DFT results

Calculations on the (100) surface of MgCd4Se5 (space group I-4) (14.4 Å film) with HISS yield an ionization energy of 6.44 eV. With r2SCAN+SOC, we obtain for Zr substituting for Y (site 2 of 2) in Y3Zn2Ga4 (space group C2/m) (1 in 9) a density of states within about 0.4 eV of the Fermi energy of 0.439 states/eV per atom. With r2SCAN meta-GGA, we obtain for BaLaSi2 (space group Cmcm) a length of lattice vector a of 4.667 angstrom, a unit-cell parameter b of 14.85 angstrom, a cell length c of 6.754 angstrom, a density of 4.719 g cm⁻³, an average nearest-neighbour interatomic distance of 2.881 angstrom and a shortest interatomic distance of 2.452 angstrom. With MACE-MPA-0 (machine-learned potential), we obtain for hexagonal zirconium nickel silicide ZrNi6Si6 (space group P6/mmm) an average volume per atom of 12.2 Å^3/atom.